Sc at the (210)[001] Σ5 STGB of bcc Mo, areal solute density 1.13 atoms/nm² by GGA-PBEsol (remark: the same calculation in r2SCAN missed its lab check) => strongest-binding-site segregation energy, relative to the most stable site in bulk Mo (negative if bound) -0.46 eV
Cl diffusion along the coincidence interface of Mo(110) with bcc Ta(110), commensurate 9:8 supercell, rotated 19.5°, with Ta strained 1.1%/1.1% by r2SCAN meta-GGA (remark: this method missed its lab check; an idealized interface; metastable, as the host can rebuild around the defect; the defect probably lies lower away from the interface; an atom of the conductor has entered the other material) => segregation energy from the Mo lattice interior, most stable bulk site as reference (negative = stable segregation) -1.85 eV